Simulation summary

* Pb4SnS5 [C2/m]: PET-MAD-S 1.6 (machine-learned potential) E$_{form}$ -0.65 eV atom⁻¹
* KCu$_2$SbSe$_4$ [#121]: PET-OMat-S (machine-learned potential) E$_{form}$ -0.33 eV atom⁻¹
* BaMgAu$_2$Ga [#119]: PBEsol E$_{form}$ -0.60 eV atom⁻¹
* MgZnSiO$_4$ [#74]: r²SCAN+rVV10 (remark: doubtful: it includes the strain energy of another functional's geometry) E$_{form}$ -2.61 eV atom⁻¹
* La$_3$Au$_3$Bi$_2$SbH$_3$ [#146]: revTPSS (remark: doubtful: it includes the strain energy of another functional's geometry) E$_{form}$ -0.62 eV atom⁻¹
* W$_2$RuAg [#65]: optB88-vdW E$_{form}$ 0.42 eV atom⁻¹
* Cd$_5$S$_2$Se$_3$ [#166]: r2SCAN E$_{form}$ -0.69 eV atom⁻¹
* LiBC (lithium borocarbide) [#187]: HSE06 E$_{form}$ -0.42 eV atom⁻¹
* Ti2Mo2Ru [I4/mmm]: HSE06 (remark: doubtful: it includes the strain energy of another functional's geometry) E$_{form}$ -0.51 eV atom⁻¹
* ZnPSe$_2$S [#2]: PBEsol+D3(BJ) E$_{form}$ -0.34 eV atom⁻¹
* CaPdRhGe$_2$ [#119]: LAK E$_{form}$ -0.68 eV atom⁻¹
* Pb2Ti3O8 [C2/m]: LDA E$_{form}$ -2.76 eV atom⁻¹
* Ti$_2$BC [#38]: r²SCAN+SOC E$_{form}$ -0.80 eV atom⁻¹
* Al$_6$PAs$_5$ [#115]: PBEsol E$_{form}$ -0.46 eV atom⁻¹
* BaCaAg$_4$Sn$_4$ [#65]: HSE06 E$_{form}$ -0.35 eV atom⁻¹
* V$_3$Pt$_5$ [#38]: PBEsol E$_{form}$ -0.51 eV atom⁻¹